DFT results

Q: What does DFT-HSE06 give for hexagonal YAgSn (P-6m2) (remark: doubtful: it includes the strain energy of another functional's geometry)?
A: The formation energy from the elements is -0.64 eV atom⁻¹.

Task: estimate the r²SCAN+SOC result for Cu2HgGeSSe3 (Cm).
Answer: formation energy from the elements -0.33 eV atom⁻¹

Q: What does DFT (LDA) give for rhombohedral In3Al2N2As3 (R3m) (remark: doubtful: it includes the strain energy of another functional's geometry)?
A: The formation energy from the elements is -0.17 eV atom⁻¹.

Task: estimate the BEEF-vdW result for hexagonal ZrMoSe4 (P-6m2).
Answer: formation energy from the elements -0.84 eV atom⁻¹

Q: What does DFT-PBEsol give for SrZn3S4 (P4/mmm)?
A: The formation energy from the elements is -0.80 eV atom⁻¹.

Q: What does DFT-PBEsol give for monoclinic Mn5W (C2/m)?
A: The formation energy from the elements is 0.10 eV atom⁻¹.

Q: What does DFT-r2SCAN give for Pb3SeTe2 (P-3m1)?
A: The formation energy from the elements is -0.56 eV atom⁻¹.

Task: estimate the DFT-PBEsol result for AcZn2PAs3N (Cm).
Answer: formation energy from the elements -0.41 eV atom⁻¹

Q: What does MACE-MPA-0 (machine-learned potential) give for monoclinic Nb3WS8 (C2/m) (remark: doubtful: it includes the strain energy of another functional's geometry)?
A: The formation energy from the elements is -0.87 eV atom⁻¹.

Q: What does DFT-HSE06 give for monoclinic MgAlSiN3 (P2_1)?
A: The formation energy from the elements is -1.34 eV atom⁻¹.

Task: estimate the rVV10 result for Sc6YGaO12 (R-3) (remark: doubtful: it includes the strain energy of another functional's geometry).
Answer: formation energy from the elements -3.51 eV atom⁻¹

Q: What does DFT-HSE06 give for trigonal TaNb3CN3 (P3m1)?
A: The formation energy from the elements is -0.59 eV atom⁻¹.